Calculated properties

MgZnO$_{2}$ (space group R$\bar{3}$m) / SevenNet-0 (machine-learned potential) / energy difference ΔE with respect to the Cm phase: 33.04 meV per atom
wurtzite SiGe / GFN1-xTB (tight binding) / energy difference ΔE with respect to the Cm phase: 12.83 meV per atom